Simulation summary

Crystal, Symmetry, Case, Theory, Remark, Result, measured
Sc5SnS4, "I4/m, #87", -, PET-OMat-S (machine-learned potential), -, isotropic shear modulus μ (Hill approximation) 45.98 GPa; VRH Young's modulus 117.5 GPa; C11 180.5 GPa; C12 54.30 GPa; C13 32.52 GPa; C33 191.8 GPa, -
Ta2Nb2VC5, "R3m, #160", -0.75% biaxial strain parallel to (0001), PBEsol, -, cell volume per atom 10.5 A^3/atom, -
AgIn5, P4/mmm, -, PBEsol, -, formation energy per atom 0.00 eV/atom, -
Hf6MnAsP, "P-6, #174", spin polarization neglected, r2SCAN, -, DOS near EF (about ±0.4 eV) 0.773 states/eV per atom, -
MgAg2Zn, "P4/mmm, #123", -, WC, -, DOS near EF (about ±0.2 eV) 0.259 states/eV per atom, -
Sc3Cu2Ag3, "P-62m, #189", -, SevenNet-l3i5 (machine-learned potential), -, frequency of the lowest Γ-point optical mode (negative values denote imaginary frequencies) 60.58 cm-1, -
Hf3TaP4, "P3m1, #156", -, LDA, doubtful: it includes the strain energy of another functional's geometry, formation energy per atom -1.22 eV/atom, -
Cd3Hg5O8, "P1, #1", pressurized to 8 GPa, evGW0@PBEsol, -, calculated minimum direct band gap 1.385 eV, -
ZrSnSe4, "P2/m, #10", -, r2SCAN+D3(BJ), -, calculated energy gap 0.00 eV, -
Sc3CoPb3Ge2, "P-62m, #189", -, HSE06, -, net magnetic moment μ 0.18 μB/atom, -
W4IrPt3, "Fmm2, #42", [010] axis strained uniaxially by +0.8%, PBEsol, -, "DOS near EF (about ±0.2 eV) 0.568 states/eV per atom; strain energy 1.740 meV/atom; uniaxial stress (+ tensile, − compressive) 4.556 GPa", -
Cs2CdPbO4, P-1, -, MACE-MPA-0 (machine-learned potential), -, bulk modulus 69 GPa, -
Hg3ZnSe4, Amm2, +1.5% biaxial strain in the (100) plane, PBEsol, -, strain energy 3.012 meV/atom; mean in-plane stress (negative in compression) 1.249 GPa, -
Ga2SiGeO6, "P31m, #157", pressurized to 9 GPa, mBEEF, -, direction-averaged hole mass mh (harmonic mean) 0.974 m_e, -
Y6Ga2O, "Fm-3m, #225", -, MACE-MPA-0 (machine-learned potential), -, cell volume per atom 24.1 A^3/atom, -
InGaAs2, "P4/mmm, #123", -, PBEsol, -, calculated energy gap 0.00 eV, "Ga0.5In0.5As (alloy, F-43m): band gap 0.72 eV (polycrystal, 300 K, direct, n = 5e16 to 2.5e18 cm-3, photoconductivity)"